Simulation summary

CsBe4P3 in P4/mmm by LAK => computed band-gap energy 1.3 eV
K5AuO2S in P4/mmm by SCAN+rVV10 => computed lowest direct bandgap 1.715 eV